At the r²SCAN+U level, NaMgNpCl6 (P-31c) shows a formation enthalpy of -2.22 eV atom⁻¹.
At the DFT-r2SCAN level, SrGeTeO6 (P312) shows a formation enthalpy of -1.97 eV atom⁻¹.
According to DFT-r2SCAN, hexagonal Ti3Rh2Au3 (P-62m) has a formation enthalpy of -0.61 eV atom⁻¹.
At the DFT-r2SCAN level, orthorhombic Ca6Zn2In (Immm) shows a formation enthalpy of -0.27 eV atom⁻¹.
At the DFT-r2SCAN level, Li10Zn3Ge4O16 (P1) shows a formation enthalpy of -2.06 eV atom⁻¹.
According to DFT-r2SCAN, monoclinic Y2AuSn2 (C2/m) has a formation enthalpy of -0.82 eV atom⁻¹.
According to DFT-r2SCAN, orthorhombic Nb5Au (Cmmm) has a formation enthalpy of -0.07 eV atom⁻¹.
According to DFT-r2SCAN, monoclinic Rb3VO3S (P21/m) has a formation enthalpy of -2.16 eV atom⁻¹.
At the DFT-r2SCAN level, tetragonal Y3Rh2 (P4/mbm) shows a formation enthalpy of -0.71 eV atom⁻¹.
According to DFT-r2SCAN, AgNb(AsO4)2 (P-3m1) has a formation enthalpy of -1.57 eV atom⁻¹.
According to DFT-r2SCAN, monoclinic La4Rh2Ag5 (P2/m) has a formation enthalpy of -0.43 eV atom⁻¹.
At the DFT-r2SCAN level, CaY5Al3 (P63/mcm) shows a formation enthalpy of -0.31 eV atom⁻¹.
At the r²SCAN+rVV10 level, trigonal NaSmMgCl6 (P-31c) shows a formation enthalpy of -2.40 eV atom⁻¹.
At the r²SCAN+rVV10 level, BaSrMnS3 (Cmcm) shows a formation enthalpy of -1.99 eV atom⁻¹.
At the r²SCAN+rVV10 level, Cs2LiTaSe4 (Fddd) shows a formation enthalpy of -1.33 eV atom⁻¹.
According to DFT-r2SCAN, tetragonal Y5AuAl4 (P4/mmm) has a formation enthalpy of -0.53 eV atom⁻¹.
At the DFT-r2SCAN level, tetragonal ZrRhAu2 (I-4m2) shows a formation enthalpy of -0.62 eV atom⁻¹.
At the DFT-r2SCAN level, hexagonal YAuAl (P-6m2) shows a formation enthalpy of -0.85 eV atom⁻¹.
According to DFT-r2SCAN, triclinic Mg2In3Sn2 (P-1) has a formation enthalpy of -0.01 eV atom⁻¹.
According to r²SCAN+rVV10, orthorhombic RbSi3As3 (Pbam) has a formation enthalpy of -0.33 eV atom⁻¹.
At the DFT-r2SCAN level, monoclinic Sr2NiSn2 (C2/m) shows a formation enthalpy of -0.55 eV atom⁻¹.
According to DFT-r2SCAN, monoclinic Cu3Ag (C2/m) has a formation enthalpy of 0.10 eV atom⁻¹.
At the DFT-r2SCAN level, La3Pd3Al (Cmcm) shows a formation enthalpy of -0.81 eV atom⁻¹.
At the r²SCAN+U level, hexagonal TmFeO3 (P63cm) shows a formation enthalpy of -2.92 eV atom⁻¹.